DFT results

CeP₅ in P2₁/m / BEEF-vdW (remark: doubtful) / volume: 20.4 Å³/atom
Au₂AgSb in P4/mmm / BLYP / volume: 21.8 Å³/atom
Ti₃Mn₂Pd in P4/mmm / DFT-PBEsol / computed band gap: 0.00 eV
AgZnIn2 in R-3m / v2-sregTM / density of states within about 0.2 eV of the Fermi level: 0.335 states/eV per atom